r²SCAN+SOC gives PbYSbI$_2$ (space group P3m1, trigonal) a spin splitting ΔE$_{VB}$ of 35 meV, a valence-band spin-splitting constant of 0.62 eV Å, a SOC-induced conduction-band spin splitting of 0.00 meV and a conduction-band spin-splitting coefficient α of 0.15 eV Å. r²SCAN+SOC gives WCr2Si6 (space group C222) a spin splitting ΔE$_{VB}$ of 2 meV, a valence-band spin-splitting constant of 0.12 eV Å and a SOC-induced conduction-band spin splitting of 0.00 meV. r²SCAN+SOC predicts that CsNaAgCl3 (space group P21/m) has a spin splitting ΔE$_{VB}$ of 0.00 meV, a valence-band spin-splitting constant of 0.00 eV Å, a SOC-induced conduction-band spin splitting of 0.00 meV and a conduction-band spin-splitting coefficient α of 0.00 eV Å. r²SCAN+SOC predicts that Na$_3$LiTeO$_5$ (space group P$\bar{1}$, triclinic) has a spin splitting ΔE$_{VB}$ of 0.00 meV, a valence-band spin-splitting constant of 0.00 eV Å, a SOC-induced conduction-band spin splitting of 0.00 meV and a conduction-band spin-splitting coefficient α of 0.00 eV Å. r²SCAN+SOC gives Na$_4$CaP$_2$ (space group R$\bar{3}$m, rhombohedral) a spin splitting ΔE$_{VB}$ of 0.00 meV, a valence-band spin-splitting constant of 0.00 eV Å, a SOC-induced conduction-band spin splitting of 0.00 meV and a conduction-band spin-splitting coefficient α of 0.00 eV Å. r²SCAN+SOC gives B$_3$N$_3$H$_3$Br$_3$ (space group Pnma, orthorhombic) a spin splitting ΔE$_{VB}$ of 0.00 meV, a valence-band spin-splitting constant of 0.00 eV Å, a SOC-induced conduction-band spin splitting of 0.00 meV and a conduction-band spin-splitting coefficient α of 0.00 eV Å. r²SCAN+SOC predicts that K$_2$HgGeCl$_6$ (space group R3, rhombohedral) has a spin splitting ΔE$_{VB}$ of 0.00 meV and a SOC-induced conduction-band spin splitting of 0.00 meV. r²SCAN+SOC gives C$_{17}$H$_{14}$N$_2$O$_2$ (space group P$\bar{1}$, triclinic) a spin splitting ΔE$_{VB}$ of 0.00 meV, a valence-band spin-splitting constant of 0.00 eV Å, a SOC-induced conduction-band spin splitting of 0.00 meV and a conduction-band spin-splitting coefficient α of 0.00 eV Å. r²SCAN+SOC gives CaZn$_3$F$_8$ (space group Cm, monoclinic) a spin splitting ΔE$_{VB}$ of 3 meV and a SOC-induced conduction-band spin splitting of 0.00 meV. r²SCAN+SOC gives CaCd5Cl12 (space group C2/m) a spin splitting ΔE$_{VB}$ of 0.00 meV, a valence-band spin-splitting constant of 0.00 eV Å, a SOC-induced conduction-band spin splitting of 0.00 meV and a conduction-band spin-splitting coefficient α of 0.00 eV Å. r²SCAN+SOC predicts that Rb$_2$ZrTe$_3$O$_{12}$ (space group R$\bar{3}$m, rhombohedral) has a spin splitting ΔE$_{VB}$ of 0.00 meV, a valence-band spin-splitting constant of 0.00 eV Å, a SOC-induced conduction-band spin splitting of 0.00 meV and a conduction-band spin-splitting coefficient α of 0.00 eV Å. r²SCAN+SOC gives RbInBr6 (space group P1) a spin splitting ΔE$_{VB}$ of 82 meV, a valence-band spin-splitting constant of 0.67 eV Å and a SOC-induced conduction-band spin splitting of 7 meV. r²SCAN+SOC predicts that BaZnAlF7 (space group P21/c) has a spin splitting ΔE$_{VB}$ of 0.00 meV, a valence-band spin-splitting constant of 0.00 eV Å, a SOC-induced conduction-band spin splitting of 0.00 meV and a conduction-band spin-splitting coefficient α of 0.00 eV Å. r²SCAN+SOC predicts that Hg$_2$GeO$_4$ (space group Fddd, orthorhombic) has a spin splitting ΔE$_{VB}$ of 0.00 meV, a valence-band spin-splitting constant of 0.00 eV Å, a SOC-induced conduction-band spin splitting of 0.00 meV and a conduction-band spin-splitting coefficient α of 0.00 eV Å. r²SCAN+SOC predicts that Cs$_3$NaBe$_2$Cl$_8$ (space group P$\bar{3}$m1, trigonal) has a spin splitting ΔE$_{VB}$ of 0.00 meV, a valence-band spin-splitting constant of 0.00 eV Å, a SOC-induced conduction-band spin splitting of 0.00 meV and a conduction-band spin-splitting coefficient α of 0.00 eV Å. r²SCAN+SOC predicts that C$_{12}$H$_{13}$N$_3$S (space group P$\bar{1}$, triclinic) has a spin splitting ΔE$_{VB}$ of 0.00 meV, a valence-band spin-splitting constant of 0.00 eV Å, a SOC-induced conduction-band spin splitting of 0.00 meV and a conduction-band spin-splitting coefficient α of 0.00 eV Å.